InSiO3 [P-31m], -1% uniaxial strain along [1-100] / LDA / mean electron effective mass: 0.31 m_e
TbPtP [F-43m, #216] / BEEF-vdW / volume: 21.6 Å³/atom
BaCuSbTe3 [P21/m, #11] / MACE-MPA-0 (machine-learned potential) (remark: without LO-TO splitting) / highest zone-center phonon frequency: 151 cm-1
Pt3CoGe4 [Pm, #6] / HSE06 / formation energy: -0.46 eV/atom
BaGa2Se4 [Cccm, #66], ε_biax = +1.5% in the (010) plane / r²SCAN / hole mass (harmonic mean over directions): 0.641 m_e / energy relative to the unstrained cell: 2.559 meV/atom / mean in-plane stress, positive in tension: 0.950 GPa
TlI-type stannous sulfide, uniaxially strained by +1.6% along [010] / TASK / median energy of the optical transitions: 3.800 eV
WMo3Se8 [P-6m2, #187] / r²SCAN / calculated band gap: 1.04 eV
Pb5CdSe3Te3 [P3m1, #156] / r²SCAN / hole mass (harmonic mean over directions): 0.217 m_e
ZrCuAl [Imma, #74], uniaxially strained by -1.5% along [010] / GGA-PBEsol / density of states within about 0.2 eV of the Fermi level: 1.150 states/eV per atom / energy relative to the unstrained cell: 2.405 meV/atom / uniaxial stress, positive in tension: -3.352 GPa
Ru6Ga5P [Immm, #71] / GGA-PBEsol / bulk modulus: 232 GPa
Tl2SnF6 [Fm-3m, #225] / SevenNet-l3i5 (machine-learned potential) / bulk modulus: 14 GPa
BaCa2AlO4F [I4/mcm, #140] / HSE06 / calculated smallest direct gap: 6.504 eV